Computed values

compound	functional	entropy of reaction at 298 K and 1 bar [J/(mol K)]	ZPE contribution to the enthalpy of reaction [kJ mol⁻¹]
bimolecular gas-phase abstraction step SiCl3 + SnCl4 → SiCl4 + SnCl3	ωB97X-D3(BJ)	-4.1	1.6